Computed values

compound	symmetry	system	method	remark	result
Sb<sub>2</sub>AsS<sub>2</sub>	-	neutral S-on-Sb antisite defect (SSb) (3-fold site) in a sheet, periodic cell with 30 atoms	GAM	-	electron work function 4.64 eV
TiNi2	P63/mmc	(10-10) surface, 8.1 Å film	DFT-r2SCAN	-	average DOS within approximately ±0.2 eV of the Fermi level 1.297 states/eV per atom
CuAuAg7	P312	-	DFT (LDA)	-	calculated bandgap energy 0.00 eV
Te3Se4	C2/m	neutral Se vacancy (3-fold site), 35-atom cell	HSE06+D3(BJ)	doubtful: the cells may differ in a second way, such as a distortion that only some of them made, so their differences needn't come from the stated change	calculated HOMO-LUMO gap 0.000 eV
LaCo<sub>3</sub>Ga<sub>2</sub>	#191	In substituting for Ga (InGa), sublattice concentration 1/12	r2SCAN+rVV10	-	average DOS within approximately ±0.4 eV of the Fermi level 0.717 states/eV per atom; spin polarisation near the Fermi level -39.62 %; total spin magnetic moment of the cell 17.58 μ_B; maximum atom-resolved spin moment 1.739 μ_B
La<sub>2</sub>Rh<sub>4</sub>AlGe<sub>3</sub>	#115	neutral Ge vacancy defect (VGe) (4-fold site), periodic cell with 30 atoms	DFT-r2SCAN	-	average DOS within approximately ±0.4 eV of the Fermi level 0.486 states/eV per atom
ordered Zr<sub>0.5</sub>Ti<sub>0.5</sub>As	#160	-	BLYP	-	average DOS within approximately ±0.2 eV of the Fermi level 0.329 states/eV per atom; Fermi-surface average of v<sub>F</sub> 2.613 10⁵ m/s
MgCdZnO3	C2/m	Ag substituting for Mg, 1 in 6	DFT-HSE06	doubtful: it includes the strain energy of another functional's geometry	substitution energy E<sub>sub</sub> 6.18 eV